Calculated properties

## CuGa₂RhS₅ (P1, #1)
DFT-r2SCAN results
energy of formation: -0.73 eV per atom

## (101̄0) Cs₂RbK₆P₃ surface (P3̄m1, #164)
DFT-r2SCAN results
surface energy: 0.20 J/m²